Calculated properties

compound; space group; system; functional; remark; density of states within about 0.2 eV of the Fermi level [states/eV per atom]; spin polarisation near the Fermi level [%]; largest spin moment on one atom [μB]; energy relative to the unstrained cell [meV/atom]; mean in-plane stress, positive in tension [GPa]
VPd3; Pm-3m, cubic; +2.4% (111) biaxial strain; HSE06; not the ground state; 0.390; 11.29; 1.929; -2.828; 7.476